{"compound": "Au", "space_group": "Fm-3m", "system": "interstitial B, most stable site, B next to 6 Au", "method": "DFT (r2SCAN)", "shortest B-Au distance [Å]": 2.18, "distance of B from the nearest ideal Au site [Å]": 2.06}